Computed values

1. Ga-Zn-O in the amorphous phase (Ga:Zn at. ratio 1:1), O atom (bonded to 1 Ga and 2 Zn at 1.87 to 1.99 Å), quenched, defect-free, sample ID 5: r2SCAN with semicore states (remark: such values missed their lab check; a learned potential made the glass) oxygen-17 quadrupolar coupling C_Q -4.37 MHz
2. the reaction Al(C2H5)2(dmap)* → Al(C2H5)(dmap)* + C2H5* on Al-terminated θ-CuAl2(001), dmap: 1-dimethylamino-2-propoxide: harmonic transition-state theory on r2SCAN+rVV10//rev-vdW-DF2 (remark: the same calculation in rev-vdW-DF2 missed its lab check on barriers) base-10 logarithm of the forward reaction rate constant in s⁻¹ at 200 °C 7.1, base-10 logarithm of the forward reaction rate constant in s⁻¹ at 300 °C 8.1, base-10 logarithm of the forward reaction rate constant in s⁻¹ at 400 °C 8.8, log10 of the reverse reaction rate per site in s⁻¹ at unit coverages and 300 °C 6.8